Simulation summary

Cl on the Cu site at the CSL interface between Al-terminated θ-CuAl2(001) and N-terminated TaN(0001) in the WC structure, one solute per 1.08 nm² of interface, lattice-matched at 3:15 surface cells with a 15° twist, mismatch strain of 0.1% and -3.7% taken up by TaN by RPBE (remark: not checked against measurements; an idealized interface, with no sites tried inside the TaN; the solute relaxes over 1 Å off that site) → segregation energy from its most stable form, off the lattice sites beside an empty Cu site, in bulk CuAl2 (negative if bound) (most stable site) -2.25 eV
Cl_Cu at the (112)[1-10] symmetric tilt grain boundary in θ-CuAl2, area per solute atom of 0.83 nm² by PBEsol (remark: not checked against measurements; the solute relaxes over 1 Å off that site) → segregation energy from its most stable form, off the lattice sites beside an empty Cu site, in bulk CuAl2 (negative if bound) (most stable site) -1.55 eV